{"compound": "CrZrNbO6", "space_group": "P42nm", "method": "r2SCAN+U", "heat of formation [eV/atom]": -3.1}
{"compound": "KGdCdTe₃", "space_group": "Cmcm", "method": "r2SCAN+rVV10", "heat of formation [eV/atom]": -1.2}
{"compound": "MnP₃O₉", "space_group": "Cc", "method": "r2SCAN+U", "heat of formation [eV/atom]": -2.3}
{"compound": "Sc₆CoBi₂", "space_group": "P6̄2m", "method": "DFT-r2SCAN", "heat of formation [eV/atom]": -0.5}
{"compound": "Rb3LaTb2Se6", "space_group": "C2/m", "method": "r2SCAN+rVV10", "heat of formation [eV/atom]": -2.1}
{"compound": "C5H3BrN2S", "space_group": "P21/c", "method": "r2SCAN+rVV10", "heat of formation [eV/atom]": 0.1}
{"compound": "K₂Fe(SO₄)₂·2H₂O", "space_group": "P1̄", "method": "r2SCAN+U", "heat of formation [eV/atom]": -1.7}
{"compound": "Y₂Ni₃AgGe₄", "space_group": "P4̄m2", "method": "DFT-r2SCAN", "heat of formation [eV/atom]": -0.6}
{"compound": "Ag₆Zn₃In", "space_group": "P2₁/m", "method": "DFT-r2SCAN", "heat of formation [eV/atom]": 0.0}
{"compound": "PuMnRuSi₂", "space_group": "I4̄m2", "method": "DFT-r2SCAN", "heat of formation [eV/atom]": -0.7}
{"compound": "KNpH₂Cl₈", "space_group": "P1̄", "method": "r2SCAN+rVV10", "heat of formation [eV/atom]": -1.5}
{"compound": "Na₅USe₅", "space_group": "C2/m", "method": "r2SCAN+rVV10", "heat of formation [eV/atom]": -1.3}
{"compound": "ZnInCrSe₄", "space_group": "Imma", "method": "DFT-r2SCAN", "heat of formation [eV/atom]": -0.8}
{"compound": "Li2GeV2SiO10", "space_group": "Pm", "method": "DFT-r2SCAN", "heat of formation [eV/atom]": -2.4}
{"compound": "MgTi5Ga3", "space_group": "P63/mcm", "method": "DFT-r2SCAN", "heat of formation [eV/atom]": -0.4}
{"compound": "Ca₂Al₃Si₃O₁₃", "space_group": "P2₁/m", "method": "DFT-r2SCAN", "heat of formation [eV/atom]": -3.1}
{"compound": "Sc₂Rh₂In₃", "space_group": "C2/m", "method": "DFT-r2SCAN", "heat of formation [eV/atom]": -0.7}
{"compound": "Ag₂PbCl₄", "space_group": "C2/m", "method": "r2SCAN+rVV10", "heat of formation [eV/atom]": -0.9}
{"compound": "Ca2PbCdCl8", "space_group": "P2/m", "method": "r2SCAN+rVV10", "heat of formation [eV/atom]": -2.1}
{"compound": "Y₆SnP₂Se₃", "space_group": "C2/m", "method": "DFT-r2SCAN", "heat of formation [eV/atom]": -1.8}
{"compound": "Fe3Pt12Zn", "space_group": "P4/mmm", "method": "DFT-r2SCAN", "heat of formation [eV/atom]": -0.3}
{"compound": "Cs₂LiH₃", "space_group": "Cmcm", "method": "DFT-r2SCAN", "heat of formation [eV/atom]": -0.3}
{"compound": "YPd6Au5", "space_group": "Cmmm", "method": "DFT-r2SCAN", "heat of formation [eV/atom]": -0.4}
{"compound": "IrPdZnSn", "space_group": "I4̄m2", "method": "DFT-r2SCAN", "heat of formation [eV/atom]": -0.3}